Calculated properties

Ca2MgIn6 in P-3m1 by PET-OMat-S (machine-learned potential) → elastic constant C44 10.96 GPa, Poisson's ratio (Hill average) 0.360, longitudinal speed of sound in a polycrystal 3.091 km/s, transverse speed of sound in a polycrystal 1.447 km/s, elastic Debye temperature 161.0 K
SrPdAs in Cmcm by SevenNet-0 (machine-learned potential) → elastic constant C44 18.24 GPa, Poisson's ratio (Hill average) 0.346, longitudinal speed of sound in a polycrystal 3.799 km/s, transverse speed of sound in a polycrystal 1.843 km/s, elastic Debye temperature 213.4 K
Cs2TaBr4I2 in I4/mmm by r²SCAN → elastic constant C44 7.89 GPa, Poisson's ratio (Hill average) 0.266, longitudinal speed of sound in a polycrystal 1.985 km/s, transverse speed of sound in a polycrystal 1.121 km/s, elastic Debye temperature 109.7 K
chalcopyrite silver aluminium telluride by r²SCAN → elastic constant C44 24.31 GPa, Poisson's ratio (Hill average) 0.333, longitudinal speed of sound in a polycrystal 3.671 km/s, transverse speed of sound in a polycrystal 1.836 km/s, elastic Debye temperature 195.9 K
SnPt₃Te₈ in #164 by MACE-MPA-0 (machine-learned potential) → elastic constant C44 26.98 GPa, highest zone-centre vibration of the computed cell 153.6 cm⁻¹, energy of mixing from PtTe2 and SnTe2 in the P-3m1 structure 7.241 meV/atom, Poisson's ratio (Hill average) 0.295, longitudinal speed of sound in a polycrystal 3.123 km/s, transverse speed of sound in a polycrystal 1.684 km/s
HfZrNb₂Sn₂ in #42 by PET-OMat-S (machine-learned potential) → elastic constant C44 32.98 GPa, Poisson's ratio (Hill average) 0.361, longitudinal speed of sound in a polycrystal 4.389 km/s, transverse speed of sound in a polycrystal 2.046 km/s, elastic Debye temperature 247.5 K
GaSi₂P in #122 by PET-OMat-S+D3(BJ) (machine-learned potential) → elastic constant C44 68.16 GPa, Poisson's ratio (Hill average) 0.235, Vickers hardness (empirical estimate) 8.234 GPa, longitudinal speed of sound in a polycrystal 6.904 km/s, transverse speed of sound in a polycrystal 4.064 km/s, elastic Debye temperature 496.3 K
Y₂HfGa₂ in #127 by PET-OMAD-S (machine-learned potential) → elastic constant C44 53.11 GPa, Poisson's ratio (Hill average) 0.271, longitudinal speed of sound in a polycrystal 4.107 km/s, transverse speed of sound in a polycrystal 2.301 km/s, elastic Debye temperature 269.8 K
Zr₄Cu₃ in #139 by MACE-MPA-0 (machine-learned potential) → elastic constant C44 58.61 GPa, Poisson's ratio (Hill average) 0.329, longitudinal speed of sound in a polycrystal 4.729 km/s, transverse speed of sound in a polycrystal 2.388 km/s, elastic Debye temperature 301.9 K
Al₂SnTe in #122 by HSE → elastic constant C44 32.90 GPa, Poisson's ratio (Hill average) 0.262, longitudinal speed of sound in a polycrystal 4.459 km/s, transverse speed of sound in a polycrystal 2.532 km/s, elastic Debye temperature 269.0 K
Cd₂SPo in #122 by GGA-PBEsol → elastic constant C44 20.29 GPa, Poisson's ratio (Hill average) 0.367, longitudinal speed of sound in a polycrystal 3.190 km/s, transverse speed of sound in a polycrystal 1.462 km/s, elastic Debye temperature 157.3 K
CsLiTiF₆ in #149 by PET-MAD-S 1.6 (machine-learned potential) → elastic constant C44 13.96 GPa, Poisson's ratio (Hill average) 0.310, longitudinal speed of sound in a polycrystal 3.718 km/s, transverse speed of sound in a polycrystal 1.949 km/s, elastic Debye temperature 251.8 K
MgBeSnPbP4 in I-4 by HSE → elastic constant C44 48.32 GPa, energy of mixing from MgBeSn2P4 and MgBePb2P4 in the I-4 structure 6.181 meV/atom, Poisson's ratio (Hill average) 0.266, longitudinal speed of sound in a polycrystal 5.159 km/s, transverse speed of sound in a polycrystal 2.913 km/s, elastic Debye temperature 341.0 K
Mg2CdHgTe4 in I-4 by PET-OMAD-S (machine-learned potential) → elastic constant C44 14.65 GPa, Poisson's ratio (Hill average) 0.382, longitudinal speed of sound in a polycrystal 3.071 km/s, transverse speed of sound in a polycrystal 1.344 km/s, elastic Debye temperature 139.7 K
AgCuGa4 in P4/mmm by MACE-MPA-0 (machine-learned potential) → elastic constant C44 21.16 GPa, Poisson's ratio (Hill average) 0.382, longitudinal speed of sound in a polycrystal 3.476 km/s, transverse speed of sound in a polycrystal 1.518 km/s, elastic Debye temperature 193.4 K
Sc₂GaAl₂N₅ in #166 by PET-MAD-S 1.6 (machine-learned potential) → elastic constant C44 130.1 GPa, Poisson's ratio (Hill average) 0.228